Computed values

Within r2SCAN, Sr3Ca4Au4 (Immm) is found to have a shear modulus of 12.3 GPa, an E-modulus of 33.2 GPa, a Poisson ratio of 0.34, a mass per unit volume of 5.93 g/cm3, a hydrostatic bulk modulus of 35.5 GPa and an elastic anisotropy index Aᵁ of 0.52. hexagonal PtHf₆Sb₂ (P6̄2m) was studied in r2SCAN, where its shear modulus equals 72.3 GPa, its E-modulus equals 184 GPa, its Poisson ratio equals 0.28, its mass per unit volume equals 13.2 g/cm3, its hydrostatic bulk modulus equals 137 GPa and its elastic anisotropy index Aᵁ equals 0.15. PdPtGa2 (P21) was studied in r2SCAN, where its shear modulus equals 62.3 GPa, its E-modulus equals 166 GPa, its Poisson ratio equals 0.33, its mass per unit volume equals 12.4 g/cm3, its hydrostatic bulk modulus equals 167 GPa and its elastic anisotropy index Aᵁ equals 0.01. NiCo3O8 (R-3m) was studied in r2SCAN+U+rVV10, where its shear modulus equals 46.9 GPa, its E-modulus equals 118 GPa, its Poisson ratio equals 0.26, its mass per unit volume equals 5.10 g/cm3, its hydrostatic bulk modulus equals 47.9 GPa and its elastic anisotropy index Aᵁ equals 13. orthorhombic Sn₂PdCa (Cmcm) was studied in r2SCAN, where its shear modulus equals 26.7 GPa, its E-modulus equals 70.4 GPa, its Poisson ratio equals 0.32, its mass per unit volume equals 6.86 g/cm3, its hydrostatic bulk modulus equals 62.9 GPa and its elastic anisotropy index Aᵁ equals 1.1. Within r2SCAN+rVV10, orthorhombic Ca₂SrTe₃ (Immm) is found to have a shear modulus of 25.6 GPa, an E-modulus of 63.3 GPa, a Poisson ratio of 0.23, a mass per unit volume of 4.53 g/cm3, a hydrostatic bulk modulus of 39.7 GPa and an elastic anisotropy index Aᵁ of 0.70. orthorhombic CoCaSrF₇ (Pnma) was studied in r2SCAN+U, where its shear modulus equals 26.9 GPa, its E-modulus equals 71.3 GPa, its Poisson ratio equals 0.33, its mass per unit volume equals 3.73 g/cm3, its hydrostatic bulk modulus equals 67.4 GPa and its elastic anisotropy index Aᵁ equals 1.6. monoclinic Pt₈DyP₂ (C2/m) was studied in r2SCAN, where its shear modulus equals 53.1 GPa, its E-modulus equals 146 GPa, its Poisson ratio equals 0.38, its mass per unit volume equals 16.6 g/cm3, its hydrostatic bulk modulus equals 197 GPa and its elastic anisotropy index Aᵁ equals 0.32. Within r2SCAN, CrMn2Rh (P4/mmm) is found to have a shear modulus of 80.7 GPa, an E-modulus of 202 GPa, a Poisson ratio of 0.25, a mass per unit volume of 7.81 g/cm3, a hydrostatic bulk modulus of 134 GPa and an elastic anisotropy index Aᵁ of 0.87. cubic Cr₄MgSe₈ (F4̄3m) was studied in r2SCAN, where its shear modulus equals 19.7 GPa, its E-modulus equals 52.3 GPa, its Poisson ratio equals 0.33, its mass per unit volume equals 5.02 g/cm3, its hydrostatic bulk modulus equals 51.1 GPa and its elastic anisotropy index Aᵁ equals 0.32. Within r2SCAN, tetragonal Mn₃CoN₄ (I4̄2m) is found to have a shear modulus of 43.3 GPa, an E-modulus of 119 GPa, a Poisson ratio of 0.38, a mass per unit volume of 5.33 g/cm3, a hydrostatic bulk modulus of 161 GPa and an elastic anisotropy index Aᵁ of 0.79. Within r2SCAN, tetragonal In₅Rh₄Ni (P4/mmm) is found to have a shear modulus of 58.7 GPa, an E-modulus of 157 GPa, a Poisson ratio of 0.34, a mass per unit volume of 10.7 g/cm3, a hydrostatic bulk modulus of 164 GPa and an elastic anisotropy index Aᵁ of 1.2.